{"compound": "Ba2ZrS4", "space_group": "I4/mmm", "method": "r²SCAN+rVV10", "11 component of the elastic stiffness tensor in Voigt notation [GPa]": 131, "12 component of the elastic stiffness tensor in Voigt notation [GPa]": 25.2, "13 component of the elastic stiffness tensor in Voigt notation [GPa]": 32.5, "33 component of the elastic stiffness tensor in Voigt notation [GPa]": 120, "44 component of the elastic stiffness tensor in Voigt notation [GPa]": 23.1, "66 component of the elastic stiffness tensor in Voigt notation [GPa]": 26.5}
{"compound": "olivine-type CaYGaO4", "space_group": "Pnma", "method": "r2SCAN meta-GGA", "44 component of the elastic stiffness tensor in Voigt notation [GPa]": 55.6, "55 component of the elastic stiffness tensor in Voigt notation [GPa]": 68.9, "66 component of the elastic stiffness tensor in Voigt notation [GPa]": 61.4}